DFT results

r²SCAN run on hexagonal K₂HfH₆ (No. 189) finished: static permittivity = 7
PBEsol run on ScGaAl2N4 (P-42m), +1% biaxial strain in the (001) plane finished: volume = 12 Å³/atom
PET-OMAD-S (machine-learned potential) run on orthorhombic BaTl₂Te₄ (No. 66) finished: lowest optical phonon at the zone centre (negative if imaginary) = 14.42 cm⁻¹
WC run on ScAl3N4 (Amm2), at 20 GPa finished: calculated smallest direct gap = 3.225 eV
PBEsol run on trigonal AlAu₂Cu₉ (No. 164) finished: bulk modulus = 164 GPa
PET-MAD-S 1.6+D3(BJ) (machine-learned potential) run on rhombohedral ordered AlP₀.₅As₀.₅ (No. 160) finished: shear modulus (Hill average) = 43.75 GPa, Young's modulus (Hill average) = 110.0 GPa, elastic constant C11 = 142.7 GPa, elastic constant C12 = 46.31 GPa, elastic constant C13 = 36.96 GPa, elastic constant C33 = 153.2 GPa
LDA run on Hf4AlB2Te (P-6m2), on the lattice of Hf4AlC2Te finished: calculated band gap = 0.0 eV
TM run on Pd2Si (I4/mmm) finished: density of states within about 0.4 eV of the Fermi level = 0.459 states/eV per atom